Simulation summary

Rb2CaBr4 (I4/mmm); PET-OMat-S (machine-learned potential); formation enthalpy -2.01 eV/atom
AuSnSb (P3m1); PBEsol; formation enthalpy -0.12 eV/atom
Ga$_2$BNP$_2$ (Cm); PBEsol; formation enthalpy -0.35 eV/atom
CaIr$_2$Pb$_7$ (I4/mmm); HSE06; formation enthalpy -0.06 eV/atom
Na$_4$Al$_3$Ge (Pmm2); AM05 (remark: doubtful: it includes the strain energy of another functional's geometry); formation enthalpy 0.16 eV/atom
Ti$_2$PdS$_6$ (P$\bar{1}$); rev-vdW-DF2; formation enthalpy -1.01 eV/atom
Au5Cu4Ge2Sb (P3m1); r2SCAN (remark: doubtful: it includes the strain energy of another functional's geometry); formation enthalpy 0.10 eV/atom
Ti$_2$Nb$_3$Ni$_5$ (P4/mmm); PBEsol; formation enthalpy -0.24 eV/atom
Hf$_2$ZrN (Cmmm); RPA@r2SCAN; formation enthalpy -0.96 eV/atom
SnZnHf2O6 (R3); LDA (remark: doubtful: it includes the strain energy of another functional's geometry); formation enthalpy -2.78 eV/atom
K$_2$AlH$_5$ (P4/mmm); PET-OMat-S (machine-learned potential); formation enthalpy -0.25 eV/atom
manganese diboride (MnB$_2$) (R$\bar{3}$m); RPA@r2SCAN; formation enthalpy -0.26 eV/atom; vs lab value: MnB2 (hexagonal, P6/mmm): formation enthalpy = -94.1 kJ/mol (298.15 K)
Ti3PbO (Pm-3m); PBEsol; formation enthalpy -1.09 eV/atom
LaPtGaN (P4/nmm); PBEsol; formation enthalpy -1.05 eV/atom
Ca2FeRu3Si2P2 (Ima2); WC (remark: doubtful: it includes the strain energy of another functional's geometry); formation enthalpy -0.84 eV/atom
Y$_4$TiN$_5$ (I4/m); r2SCAN; formation enthalpy -1.91 eV/atom
CdMg$_2$ZnS$_4$ (P3m1), ordered P3m1 structure with 30% unlike-atom pairs; r2SCAN; formation enthalpy -1.25 eV/atom
La$_2$BiTe (Cmme); HSE06 (remark: doubtful: it includes the strain energy of another functional's geometry); formation enthalpy -1.58 eV/atom
C$_8$O$_4$Te$_2$ (Pnnm); rVV10; formation enthalpy -0.05 eV/atom
yttrium monocarbide (YC) (P$\bar{6}$m2); RPA@r2SCAN; formation enthalpy 0.25 eV/atom
CaPd$_3$B (Pm$\bar{3}$m); r2SCAN; formation enthalpy -0.56 eV/atom
C$_5$OsSe$_5$ (C2/c); r2SCAN+rVV10; formation enthalpy 1.00 eV/atom
Ir$_7$Ni$_2$ (P$\bar{3}$1m); MACE-MPA-0 (machine-learned potential); formation enthalpy 0.03 eV/atom
Cs$_2$Li$_4$WO$_6$ (P$\bar{3}$m1); r2SCAN; formation enthalpy -2.04 eV/atom